An unsupported (110) film with a thickness of 1.84 nm, made of copper dialuminide (I4/mcm) (17 atomic layers, both faces Al-terminated and cut 1.35 Å above the next Al layer, with 4.9 N atoms/nm² adsorbed in an ordered layer on the top face, 300 K, current along [1-1-1]) was studied in r²SCAN (remark: not checked against measurements), where its width-normalised Sharvin conductance G_Sh/W equals 12.4 G₀/nm, its ballistic conductance per unit cross-sectional area equals 0.525 ×10¹⁵ S/m², its per-area ballistic conductance ratio (G/A)/(G/A)_bulk equals 0.550, its conductivity normalised by its bulk value at the same constant τ equals 0.344 and its ballistic conductance ratio G/G_clean (same crystallographic direction) equals 0.697. A free-standing 0.64 nm thick (0001) film of Ru (P63/mmc) (3 atomic layers, with 7.9 F atoms/nm² adsorbed in an ordered layer on the top face, 300 K, current along [1-100]) was studied in RPBE on rescaled r2SCAN geometries (remark: not checked against measurements), where its ballistic conductance per width G/W at -0.2 eV relative to the Fermi level equals 12.4 G₀/nm, its ballistic conductance per width G/W at -0.1 eV relative to the Fermi level equals 12.1 G₀/nm, its ballistic conductance per width G/W at +0.1 eV relative to the Fermi level equals 11.8 G₀/nm and its ballistic conductance per width G/W at +0.2 eV relative to the Fermi level equals 11.8 G₀/nm. Within PBEsol + non-self-consistent spin-orbit coupling on rescaled r2SCAN geometries, a free-standing 1.18 nm thick (001) film of NbAs (I41md) (8 atomic layers, unlike faces with the top one Nb-terminated, with 8.3 H atoms/nm² adsorbed in an ordered layer on the top face, 300 K, current along the more conductive in-plane <100> axis) (remark: not checked against measurements; functionals differ widely on its moments) is found to have a ballistic conductance per width G/W at -0.2 eV relative to the Fermi level of 7.39 G₀/nm, a ballistic conductance per width G/W at -0.1 eV relative to the Fermi level of 8.31 G₀/nm, a ballistic conductance per width G/W at +0.1 eV relative to the Fermi level of 5.35 G₀/nm and a ballistic conductance per width G/W at +0.2 eV relative to the Fermi level of 3.19 G₀/nm. An unsupported (111) film with a thickness of 0.44 nm, made of iridium (Fm-3m) (2 atomic layers, 300 K, current along [1-21]) was studied in r²SCAN (remark: not checked against measurements), where its width-normalised Sharvin conductance G_Sh/W equals 11.9 G₀/nm, its ballistic conductance per unit cross-sectional area equals 2.08 ×10¹⁵ S/m², its per-area ballistic conductance ratio (G/A)/(G/A)_bulk equals 1.04 and its conductivity normalised by its bulk value at the same constant τ equals 0.726. An unsupported (100) film with a thickness of 0.75 nm, made of IrAl (Pm-3m) (5 atomic layers, both faces Al-terminated, 300 K, current along [011]) was studied in RPBE on rescaled r2SCAN geometries (remark: not checked against measurements), where its width-normalised Sharvin conductance G_Sh/W equals 4.71 G₀/nm, its ballistic conductance per unit cross-sectional area equals 0.482 ×10¹⁵ S/m², its per-area ballistic conductance ratio (G/A)/(G/A)_bulk equals 1.50, its conductivity normalised by its bulk value at the same constant τ equals 0.883 and its ballistic conductance fraction max(G↑, G↓)/(G↑ + G↓) equals 50 %. Within RPBE on rescaled r2SCAN geometries, an unsupported (0001) film with a thickness of 1.08 nm, made of osmium (P6_3/mmc) (5 atomic layers, 300 K, current along [11-20]) (remark: not checked against measurements) is found to have a width-normalised Sharvin conductance G_Sh/W of 21.9 G₀/nm, a ballistic conductance per unit cross-sectional area of 1.56 ×10¹⁵ S/m², a per-area ballistic conductance ratio (G/A)/(G/A)_bulk of 1.33 and a conductivity normalised by its bulk value at the same constant τ of 1.08. An unsupported (111) film with a thickness of 0.48 nm, made of gold (Fm-3m) (2 atomic layers, 300 K, current along [1-21]) was studied in RPBE on rescaled r2SCAN geometries (remark: not checked against measurements), where its width-normalised Sharvin conductance G_Sh/W equals 5.54 G₀/nm, its ballistic conductance per unit cross-sectional area equals 0.885 ×10¹⁵ S/m², its per-area ballistic conductance ratio (G/A)/(G/A)_bulk equals 1.06 and its conductivity normalised by its bulk value at the same constant τ equals 1.05. A free-standing 0.74 nm thick (111) film of NiAl (Pm-3m) (9 atomic layers, both faces Al-terminated, 300 K, current along [1-21]) was studied in PBEsol on rescaled r2SCAN geometries (remark: not checked against measurements), where its width-normalised Sharvin conductance G_Sh/W equals 9.52 G₀/nm, its ballistic conductance per unit cross-sectional area equals 0.992 ×10¹⁵ S/m², its per-area ballistic conductance ratio (G/A)/(G/A)_bulk equals 0.945 and its conductivity normalised by its bulk value at the same constant τ equals 0.718.